titanium scandium bromide (TiScBr₆) in R3̄ / r2SCAN+D3(BJ) / net magnetization: 0.12 μB per atom
B2 MoW in Pm-3m / EAM (force field) / cell volume per atom: 15.9 Å³ per atom
Mn-Pd-Co compound MnPd₅Co₆ in Cmmm / DFT-HSE06 (remark: doubtful: it includes the strain energy of another functional's geometry) / enthalpy of formation: -0.22 eV per atom
Mg2Zn5S7 in R3m / DFT-r2SCAN / conduction-band effective mass: 0.22 mₑ
N₂Te₃O in Cc / rev-vdW-DF2 / cell volume per atom: 19.9 Å³ per atom
Mg₄STe₃ in P3m1 / GAM / Debye temperature ΘD from the average sound velocity: 217.6 K
Be-Fe-Sn compound Be₄FeSn in F4̄3m / BEEF-vdW / enthalpy of formation: 0.05 eV per atom
aluminum gallium lead bromide (AlGaPbBr₆) in R3, +0.5% uniaxial strain along [11-20] / rev-vdW-DF2 / cell volume per atom: 33.5 Å³ per atom
C₁₂H₆Se₆ in C2/c / r2SCAN+D3(BJ) / conduction-band effective mass: 1.99 mₑ
manganese bismuth antimonide (Mn₂BiSb₃) in Fmm2 / DFT-PBEsol / density of states within about 0.2 eV of the Fermi energy: 0.625 states/eV per atom / near-EF spin polarization: -5.68 % / largest local spin magnetic moment μ_spin: 2.962 μ_B
cubic Laves phase Ni₂Sc, at 10 GPa / DFT (LDA) / density of states within about 0.2 eV of the Fermi energy: 0.615 states/eV per atom
Ba3Ga2Ge2 in Immm / OFR2 / density of states within about 0.2 eV of the Fermi energy: 0.372 states/eV per atom